Mo_Al-V_Al pair in rhombohedral Al5Mo in R-3c was studied in DFT (r2SCAN) (remark: not checked against measurements), where its migration volume ΔV_m along [001] equals 0.5 Å³, its harmonic TST attempt frequency (Vineyard) for hops along c equals 12 THz and its modulus of the saddle-point imaginary phonon frequency for c-axis migration equals 2.1 THz. Cu on Al's site paired with one Al vacancy in CuAl in C2/m (cell with β = 125°) was studied in DFT (r2SCAN) (remark: not checked against measurements; its lowest form is Cu vacancy plus 2 × Cu on Al's site; a lower path may exist), where its saddle-point volume minus initial-state volume for a jump along b equals 5.6 Å³, its harmonic transition state theory (hTST) attempt frequency for jumps along b equals 5.6 THz and its magnitude of the imaginary frequency at the saddle point along b equals 3.9 THz. An Al interstitial (Al_i) in tetragonal vanadium trialuminide in I4/mmm (Al3Ti-type structure) was studied in DFT (r2SCAN) (remark: not checked against measurements; a lower path may exist; uses lower magnetic states in which it wasn't relaxed), where its migration volume ΔV_m along [001] equals 5.2 Å³, its harmonic TST attempt frequency (Vineyard) for hops along c equals 2.6 THz and its modulus of the saddle-point imaginary phonon frequency for c-axis migration equals 3.2 THz. Within DFT (r2SCAN), a vacancy on the Al sublattice (VAl) in tetragonal copper dialuminide in I4/mcm (remark: not checked against measurements) is found to have a migration volume ΔV_m along [001] of 3.0 Å³, a harmonic TST attempt frequency (Vineyard) for hops along c of 2.5 THz and a modulus of the saddle-point imaginary phonon frequency for c-axis migration of 3.7 THz. Within DFT (r2SCAN), a Ru interstitial (Ru_i) in tetragonal Ru2Al3 in I4/mmm (remark: not checked against measurements; a lower path may exist; uses lower magnetic states in which it wasn't relaxed) is found to have a migration volume ΔV_m along [001] of 1.7 Å³, a harmonic TST attempt frequency (Vineyard) for hops along c of 1.9 THz and a modulus of the saddle-point imaginary phonon frequency for c-axis migration of 1.5 THz. Within DFT (r2SCAN), a vacancy on the Si sublattice (VSi) in orthorhombic hafnium disilicide in Cmcm (remark: not checked against measurements) is found to have a migration volume ΔV_m along [001] of 1.0 Å³, a harmonic TST attempt frequency (Vineyard) for hops along c of 3.5 THz and a modulus of the saddle-point imaginary phonon frequency for c-axis migration of 3.9 THz. Within DFT (r2SCAN), a Ni interstitial (Ni_i) in orthorhombic Al3Ni in Pnma (remark: not checked against measurements) is found to have an activation volume for migration along the a axis of 2.5 Å³, an attempt frequency for hops along the a axis (Vineyard theory) of 16 THz and a magnitude of the unstable-mode frequency at the saddle point along the a direction of 2.9 THz. Si_Ca-V_Ca pair in orthorhombic calcium monosilicide in Cmcm was studied in DFT (r2SCAN) (remark: not checked against measurements; a lower path may exist; uses lower magnetic states in which it wasn't relaxed), where its activation volume for migration along the a axis equals 3.0 Å³, its attempt frequency for hops along the a axis (Vineyard theory) equals 7.0 THz and its magnitude of the unstable-mode frequency at the saddle point along the a direction equals 2.8 THz. A Hf interstitial (Hf_i) in orthorhombic hafnium monosilicide in Pnma was studied in DFT (r2SCAN) (remark: not checked against measurements; its lowest form is Hf on Si's site plus Si interstitial; a lower path may exist), where its saddle-point volume minus initial-state volume for a jump along b equals -1.4 Å³, its harmonic transition state theory (hTST) attempt frequency for jumps along b equals 7.0 THz and its magnitude of the imaginary frequency at the saddle point along b equals 1.4 THz. Within DFT (r2SCAN), an Al interstitial (Al_i) in trigonal Pt2Al3 in P-3m1 (remark: not checked against measurements) is found to have a migration volume ΔV_m along [001] of 3.5 Å³, a harmonic TST attempt frequency (Vineyard) for hops along c of 0.67 THz and a modulus of the saddle-point imaginary phonon frequency for c-axis migration of 3.0 THz. Al vacancy in Al3Lu in Pm-3m was studied in DFT (r2SCAN) (remark: not checked against measurements), where its migration volume ΔV_m equals 4.0 Å³, its attempt frequency from Vineyard theory equals 6.0 THz and its imaginary mode frequency at the transition state (absolute value) equals 3.5 THz. Within DFT (r2SCAN), a Si interstitial (Si_i) in orthorhombic titanium disilicide in Fddd (axes labelled so that c > b > a) (remark: not checked against measurements) is found to have a migration volume ΔV_m along [001] of 0.8 Å³, a harmonic TST attempt frequency (Vineyard) for hops along c of 3.0 THz and a modulus of the saddle-point imaginary phonon frequency for c-axis migration of 2.6 THz. Within DFT (r2SCAN), Si_Rh-V_Rh pair in orthorhombic Rh2Si in Pnma (remark: not checked against measurements) is found to have a saddle-point volume minus initial-state volume for a jump along b of 0.6 Å³, a harmonic transition state theory (hTST) attempt frequency for jumps along b of 12 THz and a magnitude of the imaginary frequency at the saddle point along b of 2.3 THz. Within DFT (r2SCAN), Si_Ca-V_Ca pair in rhombohedral calcium disilicide in R-3m (remark: not checked against measurements; a lower path may exist) is found to have an in-plane migration volume ΔV_m (basal plane) of 6.0 Å³, an in-plane attempt frequency ν* (Vineyard), basal plane of 12 THz and an absolute value of the imaginary vibrational frequency at the transition state for diffusion within the basal plane of 2.2 THz. Within DFT (r2SCAN), Si on Sc's site paired with one Sc vacancy in ScSi in Cmcm (remark: not checked against measurements; its lowest form is 2 × Sc vacancy plus Si interstitial; a lower path may exist) is found to have a saddle-point volume minus initial-state volume for a jump along b of 4.5 Å³, a harmonic transition state theory (hTST) attempt frequency for jumps along b of 27 THz and a magnitude of the imaginary frequency at the saddle point along b of 4.1 THz. Y_Al-V_Al pair in hexagonal Al3Y in P6_3/mmc was studied in DFT (r2SCAN) (remark: not checked against measurements), where its in-plane migration volume ΔV_m (basal plane) equals 8.1 Å³, its in-plane attempt frequency ν* (Vineyard), basal plane equals 18 THz and its absolute value of the imaginary vibrational frequency at the transition state for diffusion within the basal plane equals 4.3 THz.